DFT results

DFT-HSE06 gives La3O in P6322 a D(E) averaged from about 0.2 eV below to about 0.2 eV above EF of 0.979 states/eV per atom.
WC predicts that V2MoAl in No. 131 has a D(E) averaged from about 0.2 eV below to about 0.2 eV above EF of 1.469 states/eV per atom.